{"compound": "ordered In0.5Sc0.5BN2", "space_group": "I-42m, no. 121", "method": "HSE", "calculated bandgap [eV]": 3.33}
{"compound": "SrBi2S4", "space_group": "R-3m, no. 166", "system": "40% unlike-species pairs, R-3m ordering", "method": "r²SCAN", "calculated bandgap [eV]": 1.42}
{"compound": "MgPb4SSe4", "space_group": "I4/m", "method": "GLLB-SC", "calculated bandgap [eV]": 1.69}
{"compound": "C14H10N4S4", "space_group": "C2/m, no. 12", "method": "r²SCAN", "calculated bandgap [eV]": 0.00}
{"compound": "Pb5Cd2Se2Te5", "space_group": "R3m, no. 160", "method": "TPSSh", "calculated bandgap [eV]": 0.74}
{"compound": "WNi7", "space_group": "P-6m2, no. 187", "method": "WC", "calculated bandgap [eV]": 0.00}
{"compound": "Rh2Co2PtAl5", "space_group": "C2/m, no. 12", "method": "r²SCAN", "calculated bandgap [eV]": 0.00}
{"compound": "Ni3In2Bi", "space_group": "P6/mmm", "method": "r²SCAN", "calculated bandgap [eV]": 0.00}